Calculated properties

| crystal | symmetry | case | method | spin polarization P close to the Fermi level [%] | largest atomic spin magnetic moment [Bohr magnetons] |
|---|---|---|---|---|---|
| VPt3Se6Te2 | P3m1 | +2% uniaxial strain along [11-20] | SCAN+rVV10 | 42.31 | 1.866 |
| CaAu3Ni2 | P6/mmm | - | r2SCAN+rVV10 | -43.06 | 0.287 |